First-principles data

crystal, space group, case, theory, remark, result
beta-Ga2O3, "C2/m, monoclinic", "Br atom occupying an O lattice site (Br_O), threefold (two octahedral Ga neighbors) O site, charge +1, no free-carrier scattering, 1e20 defects/cm³, averaged over directions", r2SCAN + T-matrix and Boltzmann transport, this method missed its lab check on dopants that give free carriers, κ_lat at room temperature with the defects modeled as pure mass disorder 17.4 W/mK
IrAl3, "P63/mmc, hexagonal", "self-supporting film (orientation (10-10), thickness 1.94 nm), 16 atomic layers, both faces Al-terminated", RPBE on rescaled r2SCAN geometries, not checked against measurements; partly reconstructed from the ideal cut, "excess energy with respect to bulk at 0 K with metallic aluminum as the reference for surplus atoms 0.115 eV/atom; excess energy normalised by nominal surface area (T = 0 K, extra atoms referred to aluminum metal) 1.15 J m⁻²"
tmeda adsorbed on Si-terminated NiSi2(111) precovered with 5.2 Cl per nm², -, "1.15 nm² cell, tmeda: tetramethylethylenediamine", rev-vdW-DF2, this method missed its lab check on clean surfaces, adsorption energy (negative values indicate binding) -1.42 eV; coverage-induced change in adsorption energy from the clean surface (positive if weaker) 0.10 eV
triply Ge-backbonded Ge dangling-bond defect with additional O close to where GeO2 meets the (001) face of germanium, -, 1.4 Å into the Ge from interface 2, HISS, one site in one model; shallow levels aren't counted; a lower structure may be missing; the passivant also bonds to other atoms, thermodynamically stable charge state across the entire band gap of Ge -1 e